Calculated properties

Task: estimate the DFT-r2SCAN result for a (001)-oriented GaZrCl surface in P4/nmm, no. 129.
Answer: E$_{vac}$ − E$_{F}$ 3.03 eV

Task: estimate the DD-r2SCANH with spin-orbit coupling result for NbO(AsO$_{4}$) in P4/n, no. 85.
Answer: DD-r²SCANH direct–fundamental gap difference E$_{g}$,dir − E$_{g}$ 0.22 eV

Task: estimate the DFT-r2SCAN result for Gd$_{2}$Bi$_{4}$O$_{9}$ in Ibam, no. 72.
Answer: magnetic moment per atom 0.00 Bohr magnetons per atom

Measurements on FePd3 (Cu3Au type, Pm-3m) find a saturation moment per atom of 1.06 μB (300 K). Measurements on FePd3 (Pm-3m) find an ordered moment of 2.86 μB (for Fe, ordered alloy, neutron diffraction).
Task: estimate the DFT-r2SCAN result for FePd$_{3}$ in P4/mmm, no. 123 (remark: the magnetic order is undecided).
Answer: largest local moment 3.36 Bohr magnetons, net magnetization 0.00 T, magnitude of the spin polarisation of the Fermi-level density of states 0.00 % and energy of the lowest non-ferromagnetic order relative to the ferromagnetic state -1 meV per magnetic atom

Task: estimate the r2SCAN+rVV10 result for CsCuTiTe$_{3}$ in Cmcm, no. 63.
Answer: compression modulus 31 GPa

Q: What does r2SCAN+U give for NiTi(PO$_{4}$)$_{2}$ in Pnnm, no. 58 (remark: the magnetic order is undecided)?
A: The magnetic moment per atom is 0.00 Bohr magnetons per atom.

Q: What does r2SCAN+rVV10 give for Nb$_{2}$CBi$_{2}$ in R$\bar{3}$m, no. 166?
A: The crystal density is 9.81 g/cc, the formation energy ΔE$_{cp}$ relative to the most competing phases is 29 meV per atom, the atomization energy per atom is 5.58 eV per atom and the total DOS at the Fermi energy is 0.47 per eV per atom.

Q: What does r2SCAN+rVV10 give for CsAlTa$_{4}$Te$_{4}$ in P4/m, no. 83?
A: The V/N is 29.8 Å³ per atom.

Task: estimate the DFT-r2SCAN result for Sc$_{2}$GeSe in R$\bar{3}$m, no. 166.
Answer: E$_{f}$ -1.42 eV per atom

Q: What does DFT-r2SCAN give for a (201)-oriented ThTeS surface in Pnma, no. 62?
A: The surface formation energy is 0.62 J/m2.

Task: estimate the r2SCANh result for Sr$_{3}$Ca$_{2}$As$_{3}$ in P6$_{3}$/mcm, no. 193 (remark: the magnetic order is undecided).
Answer: magnetic moment per atom 0.12 Bohr magnetons per atom

Q: What does DFT-r2SCAN give for a (31$\bar{4}$)-oriented La$_{4}$Mg$_{7}$Ge$_{6}$ surface in C2/m, no. 12?
A: The E$_{vac}$ − E$_{F}$ is 3.53 eV.

Q: What does r2SCAN, for its lowest face give for NaHf$_{2}$Al$_{7}$Si in P4/nmm, no. 129?
A: The γ$_{s}$ is 0.27 J/m2 and the work function is 2.16 eV.

Q: What does DD-r2SCANH with spin-orbit coupling give for SiI$_{2}$ in Pnma, no. 62?
A: The DD-r²SCANH direct–fundamental gap difference E$_{g}$,dir − E$_{g}$ is 0.08 eV.

Q: What does r2SCAN+rVV10 give for a neutral vacancy on the Cd sublattice ($\mathrm{V_{Cd}}$) in BaCd$_{4}$Al$_{12}$S$_{21}$ in Fmm2, no. 42?
A: The change in net magnetic moment per vacancy is 0.00 Bohr magnetons.

Task: estimate the DFT-r2SCAN result for a (110)-oriented Sc$_{7}$Pd$_{39}$Sn$_{8}$SiB surface in Imm2, no. 44.
Answer: surface formation energy 1.32 J/m2

Task: estimate the DFT-r2SCAN result for Ir$_{6}$Zn in I4/mmm, no. 139.
Answer: G 168 GPa and Young's modulus 427 GPa

Task: estimate the derived from a search for surface states (r2SCAN) result for Zn$_{2}$SiO$_{4}$ phase III (remark: may differ on a face or cut of like energy).
Answer: fraction of the bulk semilocal band gap retained at the surface 89 %

Task: estimate the DFT-r2SCAN result for LiHg$_{2}$GaSe$_{4}$ in Pna2$_{1}$, no. 33 (elements: metals).
Answer: minimum site-exchange energy of two unlike atoms 0.12 eV

Q: What does DD-RSH-CAM with spin-orbit coupling give for KScSe$_{2}$ in R$\bar{3}$m, no. 166?
A: The calculated E$_{gap}$ is 2.80 eV.

Q: What does r2SCAN+rVV10 give for BaAg$_{2}$SiSe$_{4}$ in P3$_{1}$21, no. 152?
A: The E$_{f}$ is -0.91 eV per atom.

Q: What does DFT-r2SCAN give for Ca$_{9}$CdO$_{10}$ in Cmmm, no. 65?
A: The E$_{f}$ is -3.03 eV per atom.

Q: What does r2SCAN+rVV10 give for Hg$_{3}$ZnS$_{4}$ in P$\bar{4}$3m, no. 215?
A: The magnetic moment per atom is 0.00 Bohr magnetons per atom.

Q: What does DFT-r2SCAN give for Sc2Zr10Ga4C7I in R-3m?
A: The E$_{f}$ is -0.86 eV per atom.

Q: What does r2SCAN+rVV10 give for a neutral vacancy on the S sublattice ($\mathrm{V_{S}}$) in CdIn$_{4}$Sb$_{4}$S in R3m, no. 160?
A: The change in net magnetic moment per vacancy is 0.00 Bohr magnetons.

Task: estimate the r2SCAN, against HSE06's band edges result for a H interstitial defect ($\mathrm{H_{i}}$) in Cu$_{2}$BeSiTe$_{4}$ in I$\bar{4}$, no. 82.
Answer: donor CTL below the CB minimum 0.91 eV, acceptor energy level E$_{A}$ measured from the top of the valence band 0.43 eV, depth of the defect's deepest level from the nearer band edge 0.43 eV and H⁺ interstitial formation energy at the valence band edge 1.48 eV

Q: What does DFT-r2SCAN give for the (0001) surface of V2Ag6C in R-3m?
A: The r²SCAN ΔE$_{ads}$(O) is 1.88 eV.

Task: estimate the DFT-r2SCAN result for Sc$_{2}$Co$_{3}$Si$_{5}$ in C2/c, no. 15.
Answer: crystal density 4.99 g/cc, formation energy ΔE$_{cp}$ relative to the most competing phases -3 meV per atom, atomization energy per atom 5.24 eV per atom and total DOS at the Fermi energy 0.28 per eV per atom

Q: What does DFT-HSE06 give for Ge$_{11}$As$_{9}$ in Pnnm, no. 58?
A: The calculated E$_{gap}$ is 1.90 eV.

Task: estimate the DFT-r2SCAN result for Ba$_{4}$Ag$_{3}$Si$_{20}$ in Pm$\bar{3}$n, no. 223.
Answer: average energy of a set of vacancies 1.88 eV

Task: estimate the r2SCAN+rVV10 result for RbSi11P3 in P2/m.
Answer: V/N 22.1 Å³ per atom

Q: What does DFT-r2SCAN give for celestine (SrSO4) in Pnma?
A: The electron effective mass in the lightest direction is 0.48 m₀, the electron effective mass in the heaviest direction is 0.51 m₀, the CB to CB+1 separation ΔE at the CBM k-point is 1.02 eV, the smallest splitting between the lowest and next conduction bands near the conduction band minimum is 0.88 eV, the energy separation between the CBM and the opposite-spin conduction band edge is 0.00 eV and the hole effective mass in the lightest direction is 2.17 m₀.